First-principles data

r²SCAN run on monoclinic Au3Pt13Zr4 [C2/m, monoclinic] finished: crystallographic density Dx = 17.67 g cm⁻³, energy relative to competing phases = 17 meV/atom, crystal binding energy relative to isolated atoms = 6.20 eV per atom, DOS at the Fermi level = 0.18 per eV per atom
r²SCAN run on cubic MgCa3Si4O12 [Ia-3, cubic] finished: crystallographic density Dx = 3.59 g cm⁻³, energy relative to competing phases = 66 meV/atom, crystal binding energy relative to isolated atoms = 6.21 eV per atom
r2SCAN+rVV10 run on orthorhombic HgAgOF [Cmcm, orthorhombic] finished: crystallographic density Dx = 8.96 g cm⁻³, energy relative to competing phases = 28 meV/atom, crystal binding energy relative to isolated atoms = 2.71 eV per atom, DOS at the Fermi level = 0.05 per eV per atom
r²SCAN run on hexagonal Al2AuAgO4 [P-6m2, hexagonal] finished: crystallographic density Dx = 7.93 g cm⁻³, energy relative to competing phases = 11 meV/atom, crystal binding energy relative to isolated atoms = 5.24 eV per atom
r²SCAN run on tetragonal Ba3O4 [I4/mmm, tetragonal] finished: crystallographic density Dx = 5.73 g cm⁻³, energy relative to competing phases = 33 meV/atom, crystal binding energy relative to isolated atoms = 4.94 eV per atom
r²SCAN run on rhombohedral Au3BiO6 [R3m, rhombohedral] finished: crystallographic density Dx = 9.06 g cm⁻³, energy relative to competing phases = 87 meV/atom, crystal binding energy relative to isolated atoms = 3.33 eV per atom
r²SCAN run on tetragonal Ir5ZrNaSi2 [P4/mmm, tetragonal] finished: crystallographic density Dx = 13.02 g cm⁻³, energy relative to competing phases = 136 meV/atom, crystal binding energy relative to isolated atoms = 6.34 eV per atom, DOS at the Fermi level = 0.41 per eV per atom
r²SCAN run on orthorhombic In5CrTi [Cmmm, orthorhombic] finished: crystallographic density Dx = 7.38 g cm⁻³, crystal binding energy relative to isolated atoms = 2.98 eV per atom, DOS at the Fermi level = 0.55 per eV per atom